First-principles data

1. SnCuZr (P6₃mc): PBEsol ρ(300 K) for 8 nm × 8 nm wire 30.3 μΩ cm
2. GaIn₂Cu₃ (P6/mmm): PBEsol ρ(300 K) for 8 nm × 8 nm wire 17.5 μΩ cm
3. rock-salt tin antimonide: PBEsol ρ(300 K) for 8 nm × 8 nm wire 15.3 μΩ cm
4. PbZrS2 (P63/mmc): PBEsol ρ(300 K) for 8 nm × 8 nm wire 49.6 μΩ cm
5. Ti₂NaO₂N (P-3m1): PBEsol ρ(300 K) for 8 nm × 8 nm wire 44.4 μΩ cm
6. yttrium monohydride (YH) (P-3m1): PBEsol ρ(300 K) for 8 nm × 8 nm wire 36.9 μΩ cm
7. InMg₅ (P-3m1): PBEsol ρ(300 K) for 8 nm × 8 nm wire 14.4 μΩ cm
8. rock-salt hafnium(III) nitride (Fm-3m): PBEsol ρ(300 K) for 8 nm × 8 nm wire 16.9 μΩ cm